DFT results

Q: What does DFT (r2SCAN) give for a-Ge0.37Ti0.28Al0.24Si0.11O1.88 (remark: a learned potential made the glass)?
A: The static dielectric constant is 9.850.

Q: What does r²SCAN with HSE06's shift give for amorphous Si70Al16Zr14 oxynitride with 38% N (remark: a learned potential made the glass)?
A: The calculated Tauc gap is 4.178 eV and the refractive index at a wavelength of 633 nm is 1.845.